neutral complex [Zr(OH)4(H2O)2] in water, octahedral, singlet | B3LYP-D4/C-PCM with 12 explicit outer waters | average Zr–OH bond length: 2.050 Å | average Zr–OH₂ bond length: 2.321 Å | mean number of hydrogen bonds accepted from the solute by outer-shell water molecules: 7.3 | mean number of HOH···solute hydrogen bonds from the outer waters: 5.3